{"formula": "initial complex of GaF₃ with SiH₂I₂ on the gas-phase ligand-exchange pathway to GaF₂I + SiH₂FI", "case": "S = 0", "xc": "ωB97X-D3(BJ)", "Ga-F bond length (bond that breaks during the reaction) [Å]": 1.78, "Mayer bond order of the Ga–F bond broken in the reaction": 0.87, "Si-I bond length (bond that breaks during the reaction) [Å]": 2.48, "Mayer bond order of the Si–I bond broken in the reaction": 0.98, "Ga-I internuclear distance for the bond formed in going from reactants to products [Å]": 2.69, "MBO(Ga–I) for the bond formed during the reaction": 0.45}
{"formula": "transition state for the gas-phase ligand-exchange reaction GaF₃ + SiCl₄ → GaClF₂ + SiCl₃F", "case": "reaction path with spin multiplicity 1", "xc": "ωB97X-D3(BJ)", "breaking Ga–F bond length [Å]": 1.93, "Mayer bond index of the breaking Ga···F bond": 0.47, "breaking Si–Cl bond length [Å]": 2.39, "Mayer bond index of the breaking Si···Cl bond": 0.63, "Ga···Cl separation in the nascent bond [Å]": 2.22, "Ga–Cl Mayer bond order (forming bond)": 0.73}